Calculated properties

* Al₂O₃-TiO₂ glass (47.3 mol% TiO₂, balance Al₂O₃): r2SCAN+rVV10 (remark: a learned potential made the glass) average Born effective charge of Al 2.99 e, average Born effective charge of O -2.08 e, average Born effective charge of Ti 4.41 e